gaseous Cr(CO)3 by r2SCAN-D4//PBE0-D3(BJ) (remark: a ground state's spin is unsure) => energy of the singlet relative to the quintet -20.3 kJ/mol, E_T − E_Q 19.8 kJ/mol